DFT results

barium gold iron fluoride BaAuFeF6 [C2] by PBEsol (remark: doubtful: two programs disagree under PBEsol) → volume 17 Å³/atom
CsHO [Pnma], (100) surface, 8.8 Å film by HISS+SOC → calculated band gap 4.6 eV
intermetallic CaZnAl [C2/m], Mg substituting for Zn, 1 in every 12 substituted by r2SCAN → lattice constant a 9.656 Å, lattice constant b 5.598 Å, lattice constant c 5.598 Å, mean distance from the doped site to its 6 nearest neighbours 2.856 Å, change in volume per atom 1.510 %
MnIrCoAl [F-43m], (110) surface, 4.1 Å film by PBEsol+DMFT → largest lasting moment of a d shell in the paramagnet 3.488 μB, largest instantaneous moment of a d shell 3.667 μB